Ni1 Pd4(001) [I4/mmm], 9.3 Å slab by MS1 → electron work function 5.00 eV
Hf4CuZn [P4/mmm], (110) surface, 6.7 Å film by TM → electron work function 4.17 eV
La1 Nb2 O6(110) [C2/m], 3.7 Å slab by r²SCAN → electron work function 3.30 eV
Rh1 W1(110) [P4/mmm], 5.8 Å slab by r²SCAN → electron work function 4.63 eV
Nb1 W1(110) [P4/nmm], 11.2 Å slab by GGA-PBEsol → electron work function 3.99 eV
Al1 Ga1 Sc1, slab model of the (001) surface, thickness ≈ 8 Å, indices referred to the ordered cell, In substituted for the outermost Ga by mBEEF → electron work function 3.72 eV
Al5 Co1 Pd4(101) [P4/mmm], 11.6 Å slab by HSE (remark: doubtful) → electron work function 4.33 eV
Mo4 Ta5(110) [I4/mmm], 20.4 Å slab by r²SCAN → electron work function 4.76 eV
trigonal tellurium(0001), 4.0 Å slab by GGA-PBEsol (remark: doubtful) → electron work function 4.06 eV; vs measured: Te (A8, P3121): work function 4.76 eV (photoelectric)
MgYScAl [F-43m], (110) surface, 5.0 Å film by LDA → electron work function 3.08 eV
Hf4 Sc1 Zn5(110) [P4/mmm], 6.9 Å slab by HSE → electron work function 4.28 eV
Zr4CN [I41md], (110) surface, 5.4 Å film by optB88-vdW → electron work function 3.23 eV
Zr2Ir6B [Fm-3m], (111) surface, 13.9 Å film by r2SCAN+SOC → electron work function 5.25 eV
Ge1 Ni1 Zr1(112̄0) [P6₃mc], 8.1 Å slab by HSE → electron work function 4.04 eV
F6 Pd1 Ta1, atomically thin sheet by GGA-PBEsol → electron work function 6.08 eV
Au1 Fe2 Pd8(100) [C2/m], 13.2 Å slab by HSE → electron work function 4.41 eV
Co1 Ni1 Pt2, slab model of the (100) surface, thickness ≈ 9 Å, indexed as {110} in the underlying tetragonal cell by GGA-PBEsol → electron work function 5.32 eV
Ge1 Rh1 Te1(010) [Pbca], 9.6 Å slab by HSE (remark: doubtful) → electron work function 4.60 eV
WCo2Pt [I-4m2], (100) surface, 5.5 Å film by r2SCAN+rVV10 → electron work function 4.86 eV
Mn3 Te8 V1, neutral vanadium on the Mn site in a sheet, 36 atoms/cell by HSE → electron work function 5.38 eV
Ni1 Ru1 Sc2(110) [P4/mmm], 13.5 Å slab by r²SCAN → electron work function 3.95 eV
BaSrCa2Sb2O [I4mm], (100) surface, 7.2 Å film by r2SCAN+rVV10 → electron work function 3.25 eV
Ni4 Sc3 Y1(101̄0) [R3̄m], 6.4 Å slab by HSE → electron work function 3.16 eV
Ti2VC3 [I4/mmm], (100) surface, 7.5 Å film by HSE → electron work function 4.03 eV